CsLa5Ge2Te4 in P21/m by r²SCAN → density 5.65 g/cm³, cohesive energy 4.67 eV/atom
Li8Ti12B32F in R3m by r²SCAN → density 3.30 g/cm³, energy above competing phases 20 meV/atom, cohesive energy 5.98 eV/atom, states at Fermi level 0.12 per eV per atom
Nb4O5 in P42/nmc by r2SCAN+rVV10 → density 7.07 g/cm³, energy above competing phases -4 meV/atom, cohesive energy 7.05 eV/atom
Ta3Re in Fm-3m by PBEsol → density 18.22 g/cm³, energy above competing phases 36 meV/atom, states at Fermi level 0.75 per eV per atom
Cs2SrSiO4 in P21/m by r²SCAN → density 4.67 g/cm³, energy above competing phases -13 meV/atom, cohesive energy 5.06 eV/atom
Zr14N19 in C2/m by r²SCAN → density 5.80 g/cm³, energy above competing phases 47 meV/atom, cohesive energy 6.91 eV/atom, states at Fermi level 0.07 per eV per atom
NaNb3N4 in P-3m1 by r²SCAN → density 6.61 g/cm³, energy above competing phases 118 meV/atom, cohesive energy 5.98 eV/atom, states at Fermi level 0.03 per eV per atom
ordered Ge0.5Si0.5Se2 in P-42m by r2SCAN+rVV10 → density 4.53 g/cm³, energy above competing phases 49 meV/atom, cohesive energy 3.63 eV/atom
Hf2Te in C2/m by r²SCAN → density 10.18 g/cm³, energy above competing phases 26 meV/atom, cohesive energy 5.55 eV/atom, states at Fermi level 0.59 per eV per atom
Sr2ScAlO5 in Ima2 by r²SCAN → density 4.39 g/cm³, energy above competing phases -9 meV/atom, cohesive energy 6.23 eV/atom
ZnBe4PoTe4 in R3m by r2SCAN+rVV10 → density 5.67 g/cm³, energy above competing phases 41 meV/atom, cohesive energy 3.35 eV/atom
Ag2CdO4 in I41/amd by r²SCAN → density 6.47 g/cm³, energy above competing phases 117 meV/atom, cohesive energy 2.95 eV/atom